DFT results

Task: estimate the optB88-vdW result for neutral magnesium on the silver site (site 1 of 3) in Sr₂MgAg₄Ga₃ in P-4m2, #115 (30-atom host supercell, chemical potentials taken from the elemental phases) (remark: doubtful: it includes the strain energy of another functional's geometry).
Answer: E_form 0.02 eV

Task: estimate the r²SCAN+D3(BJ) result for a (100) slab of Mg₂C₃ (magnesium sesquicarbide) in C2/m, #12 (film thickness 9.3 Å).
Answer: E_vac − E_VBM 4.19 eV

Task: estimate the HSE06 result for a neutral phosphorus vacancy defect (site 3 of 5) in In₄Ga₂P₅As in Cm, #8 (36-atom host supercell, chemical potentials taken from the elemental phases) (remark: doubtful: it includes the strain energy of another functional's geometry).
Answer: E_form 2.70 eV

Q: What does r2SCAN give for Al₂B₆P₂Sb₅As in Cm, #8?
A: The avg. distance from As to its 4 NNs is 2.220 angstrom and the avg. distance from Sb to its 4 NNs is 2.392 angstrom.

Task: estimate the r2SCAN result for the neutral lithium interstitial in CdHg₂Te₃ in P3m1, #156 (36-atom host supercell, chemical potentials taken from the elemental phases) (remark: doubtful).
Answer: E_form -0.74 eV

Task: estimate the mBJ result for stannite copper cadmium germanium selenide in I-42m, #121.
Answer: calculated E_LUMO − E_HOMO 0.518 eV

Task: estimate the PBEsol result for Cu₃NiTe₃Se in R3m, #160.
Answer: bulk modulus B 31 GPa

Task: estimate the MACE-MPA-0 (machine-learned potential) result for PbBiAsO₆ in P312, #149.
Answer: atomic volume 15.0 Å3/atom

Task: estimate the PBEsol result for a (10-10) slab of Cu₅In in P-62m, #189 (film thickness 15.9 Å).
Answer: average DOS within approximately ±0.2 eV of the Fermi level 0.339 states/eV per atom

Q: What does ωB97X give for the neutral oxygen interstitial in PbPo (lead polonide) in Fm-3m, #225 (32-atom simulation cell)?
A: The calculated width of the largest electronic gap close to EF is 2.471 eV and the calculated E_LUMO − E_HOMO is 0.000 eV.

Task: estimate the r²SCAN+rVV10 result for a mercury-for-sodium substitution in juangodoyite Na₂CuC₂O₆ (1 of 8 replaced).
Answer: calculated width of the largest electronic gap close to EF 2.385 eV and calculated E_LUMO − E_HOMO 0.000 eV

Task: estimate the r2SCAN result for BaCaMo2O8 in I-4.
Answer: atomic volume 14.9 Å3/atom